With r²SCAN, we obtain for a neutral vacant Rb site (Va_Rb) in RbAgBr3 (space group I4/m, #87) (30 atoms per supercell, pure elements as reference) a formation enthalpy of 4.9 eV.
Calculations on MgSc4Ag5 (space group P4/mmm, #123) with PBEsol yield a volume of 19 Å³ per atom.
Calculations on a free-standing 2D crystal of LaHBr2 (space group P6_3/mmc, #194) (number of layers: 3) with HSE06+D3 yield an EA of 2.7 eV.
Calculations on HfSeHBr (space group R3m, #160) with rVV10 yield a direction-averaged hole mass m_h (harmonic mean) of 0.747 m_0, a shear modulus (VRH average) of 24.02 GPa, an E_VRH of 60.88 GPa, a C11 of 143.9 GPa and a C12 of 41.62 GPa.
With r²SCAN, we obtain for a (10-11)-oriented Pt3Al2 surface (space group P6_3/mmc, #194) (d_slab = 8.8 Å) a density of states N(E) averaged over approximately E_F ± 0.2 eV of 0.316 states/eV per atom.
Calculations on a neutral vacant Se site (Va_Se) (site 2 of 5) in ordered Cd0.4Zn0.6Se (space group R3m, #160) (supercell size: 40 atoms) with HSE06 yield an average displacement of first-nearest-neighbor atoms away from the defect site of -0.211 Å and a greatest distance moved by any host atom of 1.128 Å.
Calculations on a (10-10)-oriented V3Mo2Cr4 surface (space group P-3m1, #164) (d_slab = 7.2 Å) with N12 (remark: doubtful: it includes the strain energy of another functional's geometry) yield a γ_surf of 3.5 J/m^2.
Calculations on Zr4PdPt3Ge4 (space group Pm, #6) with MACE-MPA-0 (machine-learned potential) yield a bulk modulus of 169 GPa.
With HSE06, we obtain for a Mn-for-Cu substitution (Mn_Cu) in BaCu2O2 (space group I4_1/amd, #141) (substitution level 1/12) a calculated largest gap near E_F of 1.069 eV, a calculated energy gap between occupied and unoccupied states of 0.863 eV, a net magnetic moment of the simulation cell (spin only) of 4 Bohr magnetons and a highest spin moment of any atom of 3.586 Bohr magnetons.
Calculations on MgMnIn4S8 (space group R3m, #160) with SCAN+rVV10 yield a highest spin moment of any atom of 4.364 Bohr magnetons.
With PBEsol, we obtain for a (110)-oriented Mo4Cr surface (space group I4/m, #87) (d_slab = 14.6 Å) a γ_surf of 3.4 J/m^2.
With PBEsol, we obtain for a (010)-oriented TaMn2B4 surface (space group Immm, #71) (d_slab = 4.7 Å) a density of states N(E) averaged over approximately E_F ± 0.2 eV of 0.522 states/eV per atom, a spin polarization near the Fermi level of -16.79 % and a highest spin moment of any atom of 2.347 Bohr magnetons.
With PBEsol, we obtain for a neutral Fe vacancy (next to 8 Al and 4 Fe) in Fe3Al4 (space group C2/m) (42-atom cell) a density of states N(E) averaged over approximately E_F ± 0.4 eV of 0.611 states/eV per atom, a spin polarization near the Fermi level of -30.71 %, a net magnetic moment of the simulation cell (spin only) of 26.6 Bohr magnetons and a highest spin moment of any atom of 1.846 Bohr magnetons.
With r²SCAN, we obtain for Sc3CoAu2 (space group P4/mmm) a density of states N(E) averaged over approximately E_F ± 0.4 eV of 0.601 states/eV per atom, a spin polarization near the Fermi level of 6.10 % and a highest spin moment of any atom of 1.427 Bohr magnetons.
Calculations on a neutral vacant Fe site (Va_Fe) (next to 2 Co and 6 Fe) in Fe8Co (space group I4/mmm, #139) (Fe-rich case, periodic cell with 27 atoms) with r²SCAN yield a formation enthalpy of 2.5 eV.
Calculations on MnAuZn2 (space group I-4m2, #119) with PET-OMat-S (machine-learned potential) yield a volume of 15 Å³ per atom.
With rev-vdW-DF2, we obtain for a neutral vacant Se site (Va_Se) (site 4 of 6) in BiSb5Se6Te3 (space group P1, #1) (30 atoms per supercell, pure elements as reference) (remark: doubtful: it includes the strain energy of another functional's geometry) a formation enthalpy of 1.5 eV.
With HSE06, we obtain for a Cl-for-O substitution (Cl_O) (site 4 of 4) in Cs2V5O13 (space group I4mm, #107) (substitution level 1/26) a calculated largest gap near E_F of 2.475 eV, a calculated energy gap between occupied and unoccupied states of 2.475 eV, a net magnetic moment of the simulation cell (spin only) of 3 Bohr magnetons and a highest spin moment of any atom of 0.760 Bohr magnetons.
Calculations on a (11-20)-oriented In4AlN2As3 surface (space group R3m, #160) (d_slab = 5.9 Å) with HSE12 (remark: doubtful: this k-mesh is coarse for a metal) yield an E_vac − E_VBM of 5.6 eV.
With LDA, we obtain for a Bi-for-W substitution (Bi_W) in MoPt2-type WPt2 (substitution level 1/9) (remark: doubtful: it includes the strain energy of another functional's geometry) a substitution energy of 2.5 eV.
With PBEsol, we obtain for Eu2Hf2O7 pyrochlore a lattice parameter a of 10.52 Å.
Calculations on a (11-20)-oriented CsSnSb surface (space group P6_3mc, #186) (d_slab = 4.5 Å) with HSE12s yield a calculated electronic band gap of 1.2 eV.
With PBEsol, we obtain for ordered Hg0.5Zn0.5S (space group Pna2_1, #33) a volume of 22 Å³ per atom.
Calculations on a sheet of CoC4N2H4Cl2 (space group Cmmm) (3 layers) with HISS yield an E_vac − E_VBM of 7.0 eV.
Calculations on a neutral Ti-on-Zn antisite (next to 1 Ti, 6 Zn and 7 Zr) in Zr5TiZn6 (space group Cmmm) (36-atom cell, from the pure elements) with BEEF-vdW (remark: doubtful: it includes the strain energy of another functional's geometry) yield a formation enthalpy of 1.1 eV.
With r²SCAN, we obtain for a Mg-for-Ag substitution (Mg_Ag) in CaAgBi (space group Cmc2_1, #36) (substitution level 1/8) a lattice parameter a of 4.887 Å, a lattice parameter b of 8.493 Å, a length of lattice vector c of 7.753 Å, a ⟨d⟩ from the doped site to its 7 NNs of 3.124 Å and a relative change in volume per atom of 0.746 %.
Calculations on Ge substituting for B (site 2 of 2) in LiZnBO3 (space group P-1) (1 in 8) with optB88-vdW yield a calculated largest gap near E_F of 1.654 eV and a calculated energy gap between occupied and unoccupied states of 0.658 eV.
With WC, we obtain for β-Mn-type Mo3Al2C a density of states N(E) averaged over approximately E_F ± 0.4 eV of 0.684 states/eV per atom.
With PBEsol, we obtain for MnNi6Zn (space group P-6m2, #187) a lattice parameter a of 4.976 Å and a length of lattice vector c of 4.045 Å.
With DD-RSH-CAM, we obtain for Li4OsH6 (space group R-3c, #167) a calculated largest gap near E_F of 5.310 eV and a calculated energy gap between occupied and unoccupied states of 5.310 eV.
With HSE06, we obtain for a (110)-oriented ordered Rb0.2K0.8F surface (space group C2/m, #12) (d_slab = 10.8 Å) a calculated minimum direct energy gap of 5.888 eV.
Calculations on a (100)-oriented beta-RbCrCl3 surface (d_slab = 6.0 Å) with PBEsol+SOC (remark: not the ground state; doubtful: it includes the strain energy of another functional's geometry) yield a γ_surf of 0.1 J/m^2.